Simulation summary

| Formula | Case | Method | Lattice thermal conductivity within one 100 nm grain (a) [W/(m K)] | Lattice thermal conductivity within one 100 nm grain (b) [W/(m K)] | Lattice thermal conductivity within one 100 nm grain (c) [W/(m K)] |
|---|---|---|---|---|---|
| monoclinic Nb2SrO6 | at 600 K | r²SCAN | 2.8 | 1.9 | 1.9 |